HSE06 run on rhombohedral Ti3AgS6(11-20) slab (R-3, no. 148), 8.8 Å film finished: WF = 5.27 eV
HSE06 run on monoclinic ordered Ta1.25Nb0.75C (Cm, no. 8), W_Nb (site 1 of 3), 16.7% W finished: density of electronic states g(E) within roughly 0.4 eV on either side of the Fermi level = 0.244 states/eV per atom
HSE06 run on orthorhombic Sc5PS4 (Immm, no. 71), neutral V_S (site 2 of 2), 30-atom cell, from the pure elements (remark: doubtful: it includes the strain energy of another functional's geometry) finished: defect formation energy = 4.04 eV
rSCAN run on tetragonal Zr2CuS4 (I41/amd, no. 141), Au_Cu, 1 in 4 finished: density of electronic states g(E) within roughly 0.4 eV on either side of the Fermi level = 0.377 states/eV per atom
PBEsol+DMFT run on hexagonal Mg2RuSn(0001) slab (P63/mmc, no. 194), 8.6 Å film finished: maximum dynamically screened moment of a d shell in the paramagnetic state = 0.108 μB, largest instantaneous d-shell magnetic moment = 1.353 μB, mass enhancement m*/m = 1.119
PBEsol run on monoclinic Ga2B3N5 (Cm, no. 8), neutral V_Ga (site 2 of 2), 30-atom cell (remark: doubtful: the moment doesn't fit the electron count, so bands are partly filled on this k-mesh) finished: cell spin magnetic moment = 1.381 μB, largest atomic spin magnetic moment = 0.267 μB
r2SCAN run on tetragonal RbKCdO2(1 1 0) slab (I4mm, no. 107), 11.3 Å film finished: theoretical direct band gap = 2.044 eV
BEEF-vdW run on InPO4 (I-4) (remark: doubtful: it includes the strain energy of another functional's geometry) finished: ΔH_f = -1.98 eV atom⁻¹
PET-OMat-S (machine-learned potential) run on Ru4FeIr4 (I4/mmm), (101) surface, 13.6 Å film finished: surface energy per unit area = 3.01 J/m^2
HSE06 run on trigonal GeBi4Te7 (P-3m1, no. 164), Sr_Bi (site 2 of 2), 1 in 16 finished: theoretical largest gap near E_F = 0.875 eV, theoretical E_gap (HOMO-LUMO) = 0.000 eV; vs experiment: undoped GeBi4Te7 (P-3m1): band gap 0.21 eV (electrical resistivity)
PBEsol run on rhombohedral ordered CuCNSe0.75S0.25 (R3m, no. 160) finished: hole conductivity effective mass (directional harmonic mean) = 0.504 m_0, formation energy referenced to the R3m phases of CuCNS and CuCNSe = 0.970 meV/atom
HSE06 run on monoclinic InGa2BAs4(0 1 0) slab (Cm, no. 8), 3.9 Å film finished: E_vac − E_VBM = 5.74 eV